First-principles data

crystal, system, functional, remark, (−/+) thermodynamic transition level below the conduction band edge [eV]
N_O in low-density a-InGaZnO4 (5.24 g/cm³), "at an O site originally bonded to Zn at 2.00 Å, In at 2.04 Å, In at 2.05 Å", HSE06 hybrid DFT, "a learned potential made the glass; not checked against measurements, and a related check on crystals missed; the RPA puts such levels lower in energy; one site in one model", 0.68